compound; case; theory; remark; result
zinc blende GaAs; Hᵢ–V_{Ga} center, charge -2, atom: As with 1 H at 1.51 Å and 3 Ga at 2.45 Å, 1.5 Å from the defect; r²SCAN ΔSCF; "such values missed their lab check; one k-point can split like atoms by about 0.3 eV"; "As 3d XPS chemical shift relative to the defect-free host -0.08 eV; initial-state As 3d binding-energy shift with respect to the pristine crystal -0.26 eV; final-state contribution to the As 3d core-level shift relative to the perfect crystal 0.18 eV"
Al2O3 on In0.5Ga0.5As(110); "As atom (bonded to 1 H at 1.52 Å, 2 Ga at 2.48 to 2.56 Å and 1 In at 2.67 Å; 1.1 Å into the In0.5Ga0.5As from the interface) in a stack"; PBEsol ΔSCF on HSE06 geometries; "atoms' shifts narrowly missed their lab check; one small model of the interface; the alloy is an ordered stand-in"; "As 3d XPS peak shift toward higher binding energy from the average position inside the In₀.₅Ga₀.₅As 0.48 eV; ΔEB(As 3d, initial state) relative to the In₀.₅Ga₀.₅As interior mean 0.16 eV; total minus initial-state As 3d core-level shift (both relative to the mean line inside the In₀.₅Ga₀.₅As) 0.32 eV"